Computed values

## Li4CuAl4Si3 (space group P-43m, no. 215)
r²SCAN results
width of the spectral range with hyperbolic behavior: 0.00 eV
C*: 22
CIELAB L*: 58
a*: 20
CIE 1976 colour parameter b*: -7
smallest principal value of ħω_p: 4.64 eV

## LiCo3Ni4Si14 (space group R3)
GGA-PBEsol results
lowest principal resistivity ρ_min at 300 K (phonon scattering only): 8.04 uOhm cm
electrical resistivity anisotropy ratio (max/min): 1.07
electron-phonon resistivity at 77 K in the Ziman approximation: 0.73 uOhm cm
temperature coefficient of the phonon-limited resistivity at 300 K: 0.420 % per K
τ_Drude(300 K): 29.7 fs
Drude plasma frequency ωp from PBEsol: 4.48 eV

## SnSiF6 (space group R-3m, no. 166)
G0W0@r2SCAN results
theoretical Eg,dir − Eg (G0W0, no excitonic effects): 0.29 eV

## pyrite-type iron(II) fluoride
HSE06 results
theoretical Eg: 3.76 eV

## HfTa3V6Si2 (space group P3m1, no. 156)
GGA-PBEsol results
B0: 198 GPa

## Pt3SeS2 (space group P42/mmc, no. 131)
r²SCAN results
magnetization M: 0.00 μB/atom

## Er7Ga2Si6 (space group Immm, no. 71)
r2SCAN+rVV10 results
majority-minus-minority spin polarisation of the current: 0.00 %
rms Fermi velocity: 4.07 10⁵ m/s
lowest Drude plasma frequency in any crystal direction: 1.70 eV
ρ0λ: 21.0 10⁻¹⁶ Ω m²
(ρλ)_min (best transport axis): 9.4 10⁻¹⁶ Ω m²
resistivity times electron mean free path along the axis where the product is largest: 68.9 10⁻¹⁶ Ω m²

## Se8S (space group P1, no. 1), temperature: 600, bands: hse06, carriers: holes, doping: 19
AMSET without the carriers' screening of phonons (r2SCAN's bands fitted to HSE06's, with spin-orbit coupling) results
Seebeck coefficient calculated with AMSET at 600 K and a hole concentration of 10¹⁹ cm⁻³: 490 uV/K
AMSET-calculated p-type power factor maximized over carrier concentration at 600 K: 25.4 μW/(cm K²)
(S²σ)_max for hole doping along the highest-PF axis (AMSET, T = 600 K): 36.4 μW/(cm K²)
ratio of the maximum p-type power factor along the best axis to the worst-axis power factor at the same carrier concentration (AMSET, 600 K): 1.8
peak p-type ZT at 600 K with an assumed lattice thermal conductivity: 1.00

## Cu6Zn6Al (space group Fmm2, no. 42), (110) surface plane
r²SCAN results
surface energy: 1.54 J m⁻²

## MgGaAl2 (space group P4/mmm, no. 123)
G0W0@r2SCAN results
G0W0 electron lifetime at 2 eV: 11.7 fs
hot-electron inelastic mean free path at 2 eV calculated with G0W0: 17.1 nm
hot-electron inelastic mean free path at 5 eV calculated with G0W0: 3.7 nm
G0W0 quasiparticle lifetime of holes 2 eV below the Fermi level: 10.4 fs
inelastic scattering length of holes at 2 eV in the G0W0 approximation: 13.4 nm

## Zr4Nb4Ni (space group Cmcm, no. 63)
r²SCAN results
formation energy from the elements: -0.02 eV per atom

## Li2Ca5MgSc4O11 (space group R3m, no. 160)
r²SCAN results
formation energy from the elements: -2.96 eV per atom